At the DFT-r2SCAN level, Ag6CaLa2 (P6/mmm) shows a field gradient Vzz (Ca) of 0.45 ×10²¹ V/m², a field gradient's asymmetry (Ca) of 0.00, a quadrupole coupling size (Ca) of 0.445 MHz, a highest NQR line (Ca) of 0.095 MHz, a field gradient Vzz (La) of 4.50 ×10²¹ V/m² and a field gradient's asymmetry (La) of 0.00.